Simulation summary

- orthorhombic GaAlN2 (space group Pmc21), B_Ga, site fraction 1/8: HSE06@PBE calculated largest energy gap near the Fermi level 4.308 eV, calculated gap between the highest occupied and lowest unoccupied levels 4.308 eV
- monoclinic SnSi4Ge5 (space group Cm), Ga_Si (site 4 of 4), site fraction 1/12: LDA calculated largest energy gap near the Fermi level 0.325 eV, calculated gap between the highest occupied and lowest unoccupied levels 0.000 eV
- Mg2ZnO3 (space group P-3m1): PBE0@PBE calculated largest energy gap near the Fermi level 5.718 eV, calculated gap between the highest occupied and lowest unoccupied levels 5.718 eV
- triclinic Si7Ge5N16 (space group P1): HSE06@PBE calculated largest energy gap near the Fermi level 5.025 eV, calculated gap between the highest occupied and lowest unoccupied levels 5.025 eV